First-principles data

HBr adsorbed on Si-terminated Mo5Si3(110) | rev-vdW-DF2 | Br-H bond length within the adsorbate 1.56 Å